First-principles data

We ran r2SCAN+rVV10 on a neutral O interstitial in Mo2STe3 in P3m1 (36-atom cell) (remark: doubtful) and found that its net spin moment of the cell is 0.210 μB and its largest spin moment on one atom is 0.033 μB.

When Cd on the Co site in B2 CoAl in Pm$\bar{3}$m (1 out of 16) is calculated with TM, the density of states within about 0.4 eV of the Fermi level is 0.430 states/eV per atom, the spin polarisation near the Fermi level is 36.10 %, the net spin moment of the cell is 3.89 μB and the largest spin moment on one atom is 0.381 μB.

When the (101) Ti$_3$Pd$_4$ surface in I4/mmm (slab thickness = 9.6 Å) is calculated with HSE06 hybrid DFT, the theoretical band gap is 0.00 eV.

When the (010) surface of MgTe2 in Pnnm (14.1 Å film) is calculated with HSE06 hybrid DFT, the ionization potential is 5.20 eV.

We ran HSE06 hybrid DFT on the (11$\bar{2}$0) MgCd$_2$S$_2$Te surface in P3m1 (slab thickness = 6.4 Å) and found that its theoretical smallest direct gap is 2.595 eV.

When the (11$\bar{2}$0) Cr$_2$SbTe$_6$ surface in P$\bar{3}$1m (slab thickness = 7.0 Å) is calculated with r2SCAN meta-GGA (remark: not the ground state), the density of states within about 0.2 eV of the Fermi level is 0.429 states/eV per atom, the spin polarisation near the Fermi level is 92.07 % and the largest spin moment on one atom is 3.266 μB.

When the (110) ScIrGa$_2$ surface in Cmcm (slab thickness = 7.7 Å) is calculated with rMS-RPBEl, the density of states within about 0.2 eV of the Fermi level is 0.596 states/eV per atom.

We ran DFT (PBEsol) on the (11$\bar{2}$0) Cu$_4$Al$_3$ surface in R3m (slab thickness = 5.4 Å) and found that its surface energy is 1.38 J/m².